Simulation summary

r2SCAN+SOC run on iron distannide in I4/mcm, +4.5% shear deformation between [100] and [001] finished: total magnetic moment per atom = 0.61 μ_B/atom
PBEsol run on NbZrSr2O6 in C2/m finished: bulk modulus = 167 GPa
r2SCAN run on Sn2AuPdLa in P4/nmm, +1.5% [110] uniaxial strain finished: cell parameter a = 4.693 Å, lattice constant c = 10.71 Å, mass per unit volume = 9.568 g/cm3, average distance from each atom to its closest neighbor = 2.821 Å, minimum first-shell distance around Pd = 2.587 Å, first-shell Pd bond distance (max.) = 2.675 Å
MACE-MPA-0 (machine-learned potential) run on Ge6STe5 in C2/m finished: average volume per atom = 25.9 Å³/atom
PBEsol run on MnK2CsSe4 in I-42m, parallel magnetic moments finished: total magnetic moment per atom = 0.25 μ_B/atom
MACE-MPA-0 (machine-learned potential) run on InCoFe in I4mm finished: min. optical phonon freq. at Γ (imag. as negative) = 126.5 cm^-1
PBEsol run on ReCuPb2O6 in Fm-3m finished: total magnetic moment per atom = 0.04 μ_B/atom
r2SCAN run on K2BeF4 in I-42m (remark: doubtful) finished: directionally averaged hole effective mass (harmonic mean) = 7.226 mₑ
HSE06 run on BiScPb2O6 in R-3 finished: calculated Eg = 2.83 eV
r2SCAN run on NpCu4Al8 in I4/mmm finished: total magnetic moment per atom = 0.34 μ_B/atom
EV93 run on NbHf2S3Te3 in P3m1, (0001)-plane biaxial strain: -3%, cell clamped out of plane finished: calculated Eg = 0.00 eV
LDA run on cadmium telluride in R3m finished: bulk modulus = 45 GPa [measured: CdTe (cubic ZnS type, F-43m): bulk modulus = 42 GPa (mean cation polyhedral modulus, equals crystal's by symmetry)]
PET-OMat-S (machine-learned potential) run on GaYZnSe2Te2 in C2 (remark: without LO-TO splitting) finished: maximum zone-center phonon frequency (no LO-TO splitting) = 240 cm^-1
PBEsol run on Sc5SiTe4 in I4/m, biaxially strained by +3% in the (001) plane finished: DOS within ~0.2 eV of EF = 0.615 states/eV per atom, elastic strain energy = 18.94 meV atom⁻¹, average in-plane stress (σxx + σyy)/2 (tensile > 0) = 3.882 GPa
PBEsol run on pyrochlore lanthanum stannate, +0.75% shear deformation between [001] and [110] finished: calculated Eg = 2.83 eV [measured: unstrained La2Sn2O7 (pyrochlore, Fd-3m): band gap = 4.5 eV]
rev-vdW-DF2 run on TaTiPtSe6 in Cm (remark: doubtful: this method may have relaxed the cell to another structure than the given one) finished: DOS within ~0.2 eV of EF = 0.515 states/eV per atom
PBEsol run on Co2CaSi2 in I4/mmm finished: bulk modulus = 124 GPa
r2SCAN+rVV10 run on Ti3WS7Te in Pm finished: mean Ti-site bond distance (CN = 6) = 2.460 Å
r2SCAN run on Ti6ZrC2N5 in Cm, -1% [010] uniaxial strain finished: first-shell Ti bond distance (max.) = 2.270 Å, average strain perpendicular to the loading direction = 0.209 %
vdW-DF2 run on NiIr2 in P-3m1, (11-20)-plane biaxial strain: +1.5%, cell clamped out of plane finished: DOS within ~0.2 eV of EF = 1.364 states/eV per atom, average Fermi velocity = 3.810 10⁵ m/s
RPA@r2SCAN run on niobium subcarbide in Pnnm finished: formation energy per atom = -0.58 eV atom⁻¹ [measured: Nb2C (phase not stated): formation enthalpy = -45.4 kcal/mol (298 K)]
SevenNet-l3i5 (machine-learned potential) run on In2TiFCl4 in P4/mmm finished: elastic stiffness constant C44 = 7.16 GPa, νH = 0.286, polycrystalline longitudinal elastic wave velocity vl = 3.113 km/s, S-wave velocity of the polycrystalline material = 1.704 km/s, elastic Debye temperature θD = 186.6 K
PBEsol run on La2RbKO4 in P-6m2 finished: elastic stiffness constant C13 = 29.77 GPa, elastic stiffness constant C33 = 103.2 GPa, elastic stiffness constant C44 = 17.98 GPa, νH = 0.297, polycrystalline longitudinal elastic wave velocity vl = 4.727 km/s, S-wave velocity of the polycrystalline material = 2.541 km/s
r2SCAN run on Ga4InP2As3 in Imm2 finished: CBM effective mass = 0.07 mₑ
PBEsol+DMFT run on FeNi5As in P4/mmm, at 5 GPa finished: largest long-lived d-shell local moment in the paramagnetic state = 2.666 μ_B, largest instantaneous d-shell magnetic moment = 2.843 μ_B
HSE06 run on CrLaSe3 in R-3 finished: calculated direct band gap = 0.764 eV, highest spin moment of any atom = 3.163 μ_B
r2SCAN run on Ta2SnSe4 in Imm2, +1.2% biaxial strain in the (100) plane finished: DOS within ~0.2 eV of EF = 0.365 states/eV per atom, elastic strain energy = 2.081 meV atom⁻¹, average in-plane stress (σxx + σyy)/2 (tensile > 0) = 1.165 GPa
BLYP run on CuIr2Ti3 in P-3m1 finished: DOS within ~0.2 eV of EF = 0.906 states/eV per atom
sX-LDA run on MoPbF6 in P312, +3% [0001] uniaxial strain finished: total magnetic moment per atom = 0.25 μ_B/atom
PET-OMat-S (machine-learned potential) run on TiRuNiSi3 in R3m finished: bulk modulus = 160 GPa
r2SCAN run on Ir6CrTa in P4/mmm finished: formation energy per atom = -0.46 eV atom⁻¹
MACE-MPA-0 (machine-learned potential) run on InCeOSe2 in P4/nmm finished: average volume per atom = 22.4 Å³/atom